Calculated properties

compound & system & theory & remark & result \\
\hline
In-Ga-Zn oxide (amorphous, 1:4:1 metal atomic ratio) & O atom (bonded to 2 Ga and 1 Zn; 3.72 Å from the defect) at interstitial H (charge -1; as H on metal; nearest metals In at 1.9 Å, Ga at 1.9 Å, Zn at 2.6 Å, Ga at 2.8 Å and Zn at 3.1 Å) & LAK on r²SCAN geometries & such values missed their lab check; a learned potential made the glass; usually not the lowest form at this charge; includes a lasting rearrangement of the glass & ¹⁷O NMR quadrupolar coupling parameter C_Q 4.47 MHz \\
short-circuited Pt(111)/Hf0.5Zr0.5O2(111)/Pt(111) capacitor with the film in the ferroelectric Pca2_1 phase & 6 cation planes thick, ordered alloy, fcc Pt strained to fit the film, abrupt single-domain model, polarization counted from cubic fluorite, with Al in place of all the outermost cations and 1/2 O removed for each outermost cation at its top interface & TASK on r²SCAN+rVV10 geometries & not checked against measurements; an electrode reconstructed; such voltages were far off in lab checks, mostly with the wrong sign & top-minus-bottom electron barrier asymmetry at D = 0, expressed as a voltage 0.30 V \\
gas-phase ligand exchange PtH(CH3)2Cp + BH3 → PtH2(CH3)Cp + BH2CH3 & - & r²SCAN-D4//ωB97X-D3(BJ) & not checked against measurements; a lower saddle may exist & enthalpy barrier at 298 K with respect to the free reactants on the singlet potential energy surface 45.6 kJ/mol \\
bare tetragonal SrTiO3(001), SrO-ended & ordered monolayer of the amine C6H7N (R-NH2 → RNH2*, R = phenyl) & BEEF-vdW on rev-vdW-DF2 geometries & this kind of calculation missed its lab check; at one density or more, protons moved, so the layer isn't quite the equation's product & molecular areal density of lowest energy per molecule (candidates 2.2, 3.3 and 4.95) 2.20 molecules/nm² \\
chlorinated m-HfO2(-111) with 9.2 Cl/nm² & reaction Hf(tfac)2* + Cl* + Htfac(g) → Hf(tfac)3* + HCl(g) (tfac = trifluoroacetylacetonate) at a top Hf atom (originally bonded to 4 O and 3 Cl), in-plane supercell area: 1.31 nm2 & ωB97M-V//r²SCAN+rVV10 & not checked against measurements; crowded by its periodic images; includes the strain of a crowded layer; may include a rearrangement of the surface & ΔE_uptake of the ligand -0.21 eV \\
Al(CH3)3(a) → Al(CH3)2(a) + CH3(a) on Mo(321) precovered with 3.6 × 10¹⁴ N(CH3)2/cm² & periodic surface cell of 1.11 square nanometres & harmonic transition-state theory on optB88-vdW//rev-vdW-DF2 & the same calculation in rev-vdW-DF2 missed its lab check on clean surfaces' barriers; the layer rearranges into a higher form than its reference, and a lower one may exist; an adsorbed state may be short-lived; it may split as it lands; may be too fast, as any rise to the separated fragments isn't counted & log10(kf/s⁻¹) at 200 °C 12.5; log10(kf/s⁻¹) at 300 °C 12.6; log10(kf/s⁻¹) at 400 °C 12.7 \\
hydroxylated α-Al2O3(0001) surface with 15.3 bridging OH groups per nm² & O atom (in a molecule with no bond to the surface; bonded to H and O; accepting an H bond from O) of intact adsorbed H2O2, adsorbate coverage of 0.73 per nm² & r²SCAN on r²SCAN+rVV10 geometries & less sure, as electrons probably drifted into a level that the hole pulls down & final-state Bader charge of O, including the core-hole charge -0.40 e; core-hole-induced increase in the adsorbate's Bader electron count (overestimates CT) 0.24 \\
Re_5 cluster on bare TiSi2(001) with the C54 (Strukturbericht) structure & lowest total energy among the structures sampled, no cluster-surface reaction & PBEsol & the same calculation in r2SCAN+rVV10 missed its lab check; rests on an intact structure that is metastable against reacting with the surface; the thin slab distorts; the surface is metastable, as it has a lower form & energy per atom relative to the bulk metal 1.45 eV; per-atom atomization energy of the supported cluster, to free atoms and the bare surface 7.34 eV; ΔE of fission into supported clusters of size 3 and 2 2.22 eV \\
In-Ga-Zn oxide (amorphous, 2:3:1 metal atomic ratio) & O atom (bonded to 1 In and 2 Ga; 2.79 Å from the defect) at interstitial H (charge -1; as H on metal; nearest metals In at 1.9 Å, In at 1.9 Å, In at 2.8 Å, Ga at 3.0 Å and Ga at 3.1 Å) & LAK on r²SCAN geometries & such values missed their lab check; a learned potential made the glass; usually not the lowest form at this charge; includes a lasting rearrangement of the glass & ¹⁷O NMR quadrupolar coupling parameter C_Q 5.13 MHz \\
Pd diffusing along the Cu(111)/TiN(111) CSL interface (Ti termination) & lattices matched 4:3 by surface cells, in-plane rotation 30°, TiN lattice strained to fit by -2.4% and -2.4% & RPBE & the same calculation in r2SCAN missed its lab check; an idealized interface; may depend on the cell's width & energy difference between the Pd interstitial or interstitialcy and the most stable state of Pd there 2.59 eV \\
isolated O adatom on W(211) & - & transition-state theory on r²SCAN+rVV10 with PBEsol's prefactor & this method missed its lab check on barriers; the program warned about an electronic state; the slab's magnetism may be an artefact & surface-diffusion hop rate per path, second-lowest-barrier direction, 25 °C 1.2e-16 s⁻¹; surface-diffusion hop rate per path, second-lowest-barrier direction, 100 °C 7.2e-11 s⁻¹; surface-diffusion hop rate per path, second-lowest-barrier direction, 250 °C 0.00028 s⁻¹; surface-diffusion hop rate per path, second-lowest-barrier direction, 400 °C 1.3 s⁻¹ \\
zincite (ZnO) & Ag(Zn)-Li(Zn) complex, charge 0, spin 1, about Cs symmetry, nucleus: Ag with 4 O at 2.10 to 2.12 Å, part of the defect and with the most spin & PBEsol on HSE06 geometries & - & local spin population from Voronoi analysis 0.504 electrons \\
HCOOH on Ir(111) with 7.8 preadsorbed Cl atoms per nm² & periodic surface cell of 1.03 square nanometres & rev-vdW-DF2 & this method missed its lab check on clean surfaces; the search may have missed a lower arrangement of the layer & adsorption energy, with more negative values meaning stronger binding -0.29 eV \\
added chlorine atom in amorphous W2N & in one cell, at the highest saddle of the easiest endless path, with nearby atoms W 2.40, W 2.47, W 2.49, N 2.57, W 2.57, N 2.62, N 2.66, W 2.71, W 2.95 Å away, without zero-point energy & RPBE on rescaled r²SCAN geometries & not checked against measurements; the glass itself settled at a saddle, which makes this unsure; a most stable site has a host atom moved to another place, and a lower one may have been missed; for H in metallic glasses such barriers are mostly above the measured ones; a learned potential made the glass & energy barrier to diffusion E_diff 3.11 eV \\
gas-phase ligand exchange MoO2(acac)2 + BCl3 → MoO2(acac)Cl + BCl2OC(CH3)(CHC(CH3)(O)) & acac: acetylacetonate & ωB97X-D3(BJ) & - & d(Mo-O) for the reacting bond of reactant 1 2.00 angstrom; Mayer bond order of the first reactant's reacting molybdenum–oxygen bond 0.95; Hirshfeld charge of Mo in the first reactant 0.93 e; r(B-Cl) for the reacting bond of reactant 2 1.74 angstrom; B–Cl Mayer bond order in the second reactant (reacting bond) 1.33; charge on the boron centre in the second reactant by Hirshfeld partitioning 0.16 e \\
the transition state of the gas-phase protolysis AlF2I + HI → AlFI2 + HF & singlet path & ωB97X-D3(BJ) & - & forming H–F bond length 1.30 angstrom; MBO(H···F) for the bond being formed 0.28 \\